DFT results

compound, symmetry, method, result
hexagonal potassium strontium carbonate fluoride, "P-6m2, no. 187", DFT (r2SCAN), stiffness coefficient c11 91.3 GPa; stiffness coefficient c12 41.5 GPa; stiffness coefficient c13 19.1 GPa; stiffness coefficient c33 109 GPa; stiffness coefficient c44 16.1 GPa
trigonal Al2S14SiY6, "P3, no. 143", DFT (r2SCAN), stiffness coefficient c11 124 GPa; stiffness coefficient c12 38.7 GPa; stiffness coefficient c13 55.2 GPa; stiffness coefficient c33 72.7 GPa; stiffness coefficient c44 40.8 GPa; stiffness coefficient c14 4.1 GPa
tetragonal tin diselenide, "I-42d, no. 122", r²SCAN+rVV10 and r²SCAN, stiffness coefficient c11 29.3 GPa; stiffness coefficient c12 6.1 GPa; stiffness coefficient c13 21.5 GPa; stiffness coefficient c33 38.2 GPa; stiffness coefficient c44 20.6 GPa; stiffness coefficient c66 11.5 GPa
CaLa2B10O19, C2, DFT (r2SCAN), stiffness coefficient c11 217 GPa; stiffness coefficient c12 67.1 GPa; stiffness coefficient c13 70.5 GPa; stiffness coefficient c22 253 GPa; stiffness coefficient c23 53.5 GPa; stiffness coefficient c33 230 GPa
rhombohedral ordered Mg0.5Cd0.5S, "R3m, no. 160", DFT (r2SCAN), stiffness coefficient c11 91.5 GPa; stiffness coefficient c12 47.1 GPa; stiffness coefficient c13 41.0 GPa; stiffness coefficient c33 97.9 GPa; stiffness coefficient c44 16.2 GPa; stiffness coefficient c14 -8.5 GPa
tetragonal GeO4V, "I41md, no. 109", r²SCAN+U and HSE06, stiffness coefficient c11 520 GPa; stiffness coefficient c12 32.7 GPa; stiffness coefficient c13 188 GPa; stiffness coefficient c33 504 GPa; stiffness coefficient c44 157 GPa; stiffness coefficient c66 73.0 GPa
monoclinic Gd5O12V2, "C2, no. 5", r²SCAN+U and HSE06, stiffness coefficient c11 293 GPa; stiffness coefficient c12 105 GPa; stiffness coefficient c13 119 GPa; stiffness coefficient c22 246 GPa; stiffness coefficient c23 85.9 GPa; stiffness coefficient c33 245 GPa
trigonal B2BiFO4, "P32, no. 145", DFT (r2SCAN), stiffness coefficient c11 169 GPa; stiffness coefficient c12 32.8 GPa; stiffness coefficient c13 65.6 GPa; stiffness coefficient c33 218 GPa; stiffness coefficient c44 56.1 GPa; stiffness coefficient c14 -4.4 GPa
monoclinic Ge3S4Sr, "Pm, no. 6", DFT (r2SCAN), stiffness coefficient c46 -0.3 GPa
PbTeO3, P41, DFT (r2SCAN), stiffness coefficient c16 -7.2 GPa
orthorhombic digallium pentatelluride, "Cmc21, no. 36", r²SCAN+rVV10 and r²SCAN, stiffness coefficient c44 11.3 GPa; stiffness coefficient c55 7.0 GPa; stiffness coefficient c66 17.9 GPa
ZrTiO4, P21212, DFT (r2SCAN), stiffness coefficient c11 310 GPa; stiffness coefficient c12 178 GPa; stiffness coefficient c13 181 GPa; stiffness coefficient c22 338 GPa; stiffness coefficient c23 124 GPa; stiffness coefficient c33 286 GPa
Ca2NbO3N, Cmc21, DFT (r2SCAN), stiffness coefficient c11 202 GPa; stiffness coefficient c12 121 GPa; stiffness coefficient c13 97.9 GPa; stiffness coefficient c22 166 GPa; stiffness coefficient c23 43.0 GPa; stiffness coefficient c33 177 GPa
orthorhombic Cu3NbSe2Te2, "Cmm2, no. 35", r²SCAN+rVV10 and r²SCAN, stiffness coefficient c11 88.5 GPa; stiffness coefficient c12 24.4 GPa; stiffness coefficient c13 21.4 GPa; stiffness coefficient c22 68.8 GPa; stiffness coefficient c23 19.6 GPa; stiffness coefficient c33 78.0 GPa
cubic AsCrS, "P213, no. 198", r²SCAN and HSE06, stiffness coefficient c11 210 GPa; stiffness coefficient c12 42.4 GPa; stiffness coefficient c44 57.8 GPa
PNF2, Cmc21, r²SCAN+rVV10 and r²SCAN, stiffness coefficient c44 13.6 GPa; stiffness coefficient c55 2.5 GPa; stiffness coefficient c66 2.4 GPa
monoclinic ordered Mg0.5Cd0.5Se, "Cm, no. 8", r²SCAN+rVV10 and r²SCAN, stiffness coefficient c11 75.0 GPa; stiffness coefficient c12 39.7 GPa; stiffness coefficient c13 42.1 GPa; stiffness coefficient c22 73.9 GPa; stiffness coefficient c23 43.3 GPa; stiffness coefficient c33 70.5 GPa
BaPt2S3, P41212, DFT (r2SCAN), stiffness coefficient c11 79.3 GPa; stiffness coefficient c12 68.5 GPa; stiffness coefficient c13 55.3 GPa; stiffness coefficient c33 132 GPa; stiffness coefficient c44 17.1 GPa; stiffness coefficient c66 7.1 GPa
BaAg2ZrS4, I222, r²SCAN+rVV10 and r²SCAN, stiffness coefficient c11 82.6 GPa; stiffness coefficient c12 37.5 GPa; stiffness coefficient c13 31.0 GPa; stiffness coefficient c22 57.7 GPa; stiffness coefficient c23 25.5 GPa; stiffness coefficient c33 61.9 GPa
half-Heusler PdSnTi, -, DFT (r2SCAN), stiffness coefficient c11 187 GPa; stiffness coefficient c12 104 GPa; stiffness coefficient c44 63.3 GPa
monoclinic Li2Se3Sn, "Cc, no. 9", r²SCAN+rVV10 and r²SCAN, stiffness coefficient c46 -1.1 GPa
cubic ordered In0.75Al0.25P, "P-43m, no. 215", DFT (r2SCAN), stiffness coefficient c11 107 GPa; stiffness coefficient c12 57.3 GPa; stiffness coefficient c44 49.9 GPa
hexagonal CoOSeSr, "P63mc, no. 186", r²SCAN and HSE06, stiffness coefficient c11 114 GPa; stiffness coefficient c12 53.0 GPa; stiffness coefficient c13 41.2 GPa; stiffness coefficient c33 85.1 GPa; stiffness coefficient c44 33.6 GPa
monoclinic Ba3Fe2Ge4O14, "C2, no. 5", r²SCAN+U and HSE06, stiffness coefficient c46 -7.2 GPa
double perovskite CaMnO6Ti2, "P42mc, no. 105", r²SCAN+U and HSE06, stiffness coefficient c11 357 GPa; stiffness coefficient c12 118 GPa; stiffness coefficient c13 120 GPa; stiffness coefficient c33 264 GPa; stiffness coefficient c44 103 GPa; stiffness coefficient c66 108 GPa
6H-CdI2, P3m1, r²SCAN+rVV10 and r²SCAN, stiffness coefficient c11 45.5 GPa; stiffness coefficient c12 17.4 GPa; stiffness coefficient c13 8.5 GPa; stiffness coefficient c33 22.4 GPa; stiffness coefficient c44 5.7 GPa; stiffness coefficient c14 0.3 GPa
orthorhombic AgGaSeTe, "I212121, no. 24", r²SCAN+rVV10 and r²SCAN, stiffness coefficient c44 19.6 GPa; stiffness coefficient c55 17.2 GPa; stiffness coefficient c66 24.8 GPa
tetragonal As2BaGe, "I-42d, no. 122", r²SCAN+rVV10 and r²SCAN, stiffness coefficient c11 98.8 GPa; stiffness coefficient c12 47.7 GPa; stiffness coefficient c13 27.4 GPa; stiffness coefficient c33 49.4 GPa; stiffness coefficient c44 18.3 GPa; stiffness coefficient c66 26.2 GPa
tetragonal CdSb2, "I4122, no. 98", r²SCAN+rVV10 and r²SCAN, stiffness coefficient c11 41.3 GPa; stiffness coefficient c12 33.7 GPa; stiffness coefficient c13 28.7 GPa; stiffness coefficient c33 67.2 GPa; stiffness coefficient c44 26.4 GPa; stiffness coefficient c66 28.6 GPa
monoclinic B3O6Sb, "C2, no. 5", DFT (r2SCAN), stiffness coefficient c11 222 GPa; stiffness coefficient c12 68.8 GPa; stiffness coefficient c13 58.0 GPa; stiffness coefficient c22 55.9 GPa; stiffness coefficient c23 11.9 GPa; stiffness coefficient c33 142 GPa
monoclinic AsCa2O7P, "Cm, no. 8", DFT (r2SCAN), stiffness coefficient c44 57.5 GPa; stiffness coefficient c55 55.7 GPa; stiffness coefficient c66 35.4 GPa; stiffness coefficient c15 -7.2 GPa; stiffness coefficient c25 29.3 GPa; stiffness coefficient c35 11.1 GPa
orthorhombic Eu3GaO6, "Cmc21, no. 36", r²SCAN and HSE06, stiffness coefficient c11 218 GPa; stiffness coefficient c12 74.2 GPa; stiffness coefficient c13 90.4 GPa; stiffness coefficient c22 218 GPa; stiffness coefficient c23 89.3 GPa; stiffness coefficient c33 269 GPa